According to LAK on r2SCAN geometries, a Zn atom (bonded to 4 O; 3.24 Å from the defect) at interstitial H (charge -1; as H on metal; nearest metals Ga at 1.6 Å, In at 2.5 Å, In at 2.8 Å, In at 3.1 Å and Ga at 3.2 Å) in am-InGaZnO$_{4}$ (remark: such values missed their lab check; a learned potential made the glass; usually not the lowest form at this charge; the sign means little, as η is near 1) has a quadrupole coupling C_Q of ⁶⁷Zn of 19.4 MHz.
According to HSE06, Cu$_\text{i}$–N$_\text{O}$ in alpha-quartz SiO$_{2}$ (charge state +2, total spin 1, approximate point group C1) has a net spin on all the Cu atoms of 0.76 electrons, a net spin on all the N atoms of 0.93 electrons, a net spin on all the O atoms of 0.30 electrons and a net spin on all the Si atoms of 0.00 electrons.